DFT results

As4GeMgSiZn [I-4] by WC -> mean electron effective mass 0.06 m_e
Ge2PdPt [Pmn21] by PET-OMAD-S (machine-learned potential) -> volume 16.0 Å³/atom
Ba2EuNbO6 [I4/m] by PBEsol -> density of states within about 0.4 eV of the Fermi level 0.661 states/eV per atom, spin polarisation near the Fermi level 100 %, largest spin moment on one atom 6.005 μB
Ga3Ta5 (100) surface [I4/mcm], 10.2 Å thick film by r2SCAN -> mean distance to the nearest neighbour 2.636 Å, distance between the film's outermost nuclei 9.056 Å, shortest distance between two atoms 2.549 Å
BaBi2Pd4 [P42/mnm] by r²SCAN+rVV10+SOC -> density of states within about 0.4 eV of the Fermi level 0.538 states/eV per atom
S5Sc5Se [C2/m] by r2SCAN -> lattice constant a 11.68 Å, lattice constant b 5.249 Å, lattice constant c 7.417 Å, density 3.568 g/cm³, mean distance to the nearest neighbour 2.574 Å, β of the conventional cell 108.2 °
CoGe2Hf2 (100) surface [P4/mbm], 12.4 Å thick film by LDA -> density of states within about 0.2 eV of the Fermi level 0.424 states/eV per atom
Hf3PdNiCuAl3 [P-6] by rVV10 -> density of states within about 0.4 eV of the Fermi level 0.579 states/eV per atom
Ta2O5 [Cmmm] by r2SCAN -> computed widest gap near the Fermi level 2.645 eV, computed gap between filled and empty levels 2.645 eV; vs lab value: Ta2O5 (phase not stated): band gap = 3.9 eV
IrTa [Pmma], W(Ir) (site 1 of 2), doped with 8.33% tungsten by PBEsol -> density of states within about 0.4 eV of the Fermi level 0.778 states/eV per atom
Ga2Ti2Y (100) surface [I4/mmm], 4.0 Å thick film by PET-OMat-S (machine-learned potential) -> surface energy 1.43 J/m2
P2PtSi3 [P1], B(Si) (site 1 of 6), doped with 16.7% boron by r²SCAN+D3(BJ)-ATM -> computed widest gap near the Fermi level 0.419 eV, computed gap between filled and empty levels 0.000 eV
Al3CuRu2 (110) surface [P4/mmm], 8.6 Å thick film by PBEsol -> work function 4.81 eV
SnGe2Si2 [C2/m], (110) surface, 8.0 Å film, hydrogen-capped by GLLB-SC -> computed band gap 2.34 eV
Al2GaInSe6 [Cm] by r²SCAN+D3(BJ) -> formation energy -0.79 eV/atom
HgPb2Sr4 [R-3m], K(Sr) (7-fold site), 1-in-16 replacement by r2SCAN -> substitution energy 1.36 eV